Simulation summary

W(110) slab, initially bare, with Br surface coverage of 10.6 atoms per square nanometre, simulation cell with a 0.85 nm² cross-section parallel to the surface | r²SCAN+rVV10 (remark: from a provisional projection) | average Br–W ICOHP of added Br bonded to 3 W -2.37 eV | ICOBI-derived mean bond order of Br–W bonds formed by added Br having 3 W in the first coordination shell 0.36